{"formula": "Ga-Zn-O in the amorphous phase (Ga:Zn at. ratio 5:1)", "case": "O atom (bonded to 3 Ga at 1.87 to 1.92 Å), melt-quench model no. 8, without defects", "xc": "r2SCAN with semicore states", "remark": "such values missed their lab check; a learned potential made the glass", "¹⁷O C_Q [MHz]": 6.10}
{"formula": "wurtzite ZnO", "sg": "P63mc, hexagonal", "case": "Cu atom occupying a Zn lattice site neighboring a Sn atom occupying a Zn lattice site, charge +2, spin 1/2, about C1 symmetry, nucleus: O with 4 Zn at 1.96 to 1.98 Å, 4.88 Å from the atom with the most spin", "xc": "hybrid DFT (HSE06)", "isotropic part of the ¹⁷O hyperfine tensor [MHz]": -1.49, "¹⁷O anisotropic hfi parameter (A∥ − a)/2 [MHz]": -0.65, "¹⁷O quadrupole coupling constant [MHz]": -0.25, "quadrupole asymmetry parameter": 0.29, "spin density integrated over the atom's Voronoi cell [electrons]": 0.003, "net p-electron spin within the atom's projector augmented-wave sphere [electrons]": 0.003}
{"formula": "WSi2", "sg": "I4/mmm", "case": "free-standing 1.14 nm thick (110) film, 5 atomic layers, with 5.6 N atoms/nm² adsorbed in an ordered layer on the top face", "xc": "DFT (r2SCAN)", "remark": "not checked against measurements", "E_ads per N atom (vs. ½ N2, negative = exothermic, ZPE excluded) [eV]": -0.48}
{"formula": "baddeleyite (ZrO2)", "case": "Al atom occupying a Zr lattice site neighboring the O vacancy, charge 0, spin 1/2, on the O site with 3 Zr at a mean 2.09 Å, about C1 symmetry, nucleus: O with 1 Al at 1.85 Å and 2 Zr at 2.05 to 2.17 Å, 4.1 Å from the atom with the most spin", "xc": "r2SCAN on HSE06 geometries", "¹⁷O quadrupole coupling constant [MHz]": -1.20, "spin density integrated over the atom's Voronoi cell [electrons]": 0.021}
{"formula": "the reaction (CH3)3CNH2* → (CH3)3CNH* + H* on Mo(110) precovered with 8.0 Cl per nm²", "case": "1.12 nm² cell", "xc": "rev-vdW-DF2", "remark": "this method missed its lab check on clean surfaces' barriers; the layer rearranges into a higher form than its reference, and a lower one may exist", "intrinsic activation energy of the surface step, from the adsorbed reactant [eV]": 1.16, "apparent activation barrier, referenced to the gas-phase reactant [eV]": 0.79, "ΔETS relative to the clean surface (gas-phase reference for both) [eV]": 1.46}
{"formula": "oxygen interstitial near the interface between monoclinic ZrO2(001) and amorphous SiO2", "case": "3.6 Å into the monoclinic ZrO2 from interface 1, bonded to 1 O + 3 Zr at charge +2, bonded to 3 Zr at charge -2", "xc": "DFT (r2SCAN)", "remark": "one site in one model; includes a wider rearrangement of the stack; the defect moves or rebonds away from this site; its depth differs with its charge; the same calculation in HSE06 missed its lab check", "trap level Et(0/-2) above EV of monoclinic ZrO2 [eV]": 0.97}
{"formula": "bare CoSi2(111), ending in a Si-Co-Si trilayer", "case": "ordered monolayer of the thiol C4H10S (R-SH → RS* + ½ H2, R = butyl)", "xc": "rev-vdW-DF2", "remark": "this kind of calculation missed its lab check", "packing density with the lowest energy per molecule among 3.28, 4.1 and 5.47 [molecules/nm²]": 3.28}
{"formula": "gas-phase dissociative electron attachment e⁻ + MgCp(tBu) → MgCp + tBu⁻", "xc": "ωB97M-V//ωB97X-D3(BJ)", "remark": "not checked against measurements", "thermochemical threshold at 0 K [eV]": 2.33}